Computed values

With G0W0 with spin-orbit coupling, we obtain for CuPt-ordered GaAlAs2 a calculated VBM–CBM gap of 1.9 eV.
With HSE06+D3, we obtain for tetragonal Ga2 Ge1 Te1 in I-42d a calculated VBM–CBM gap of 1.3 eV.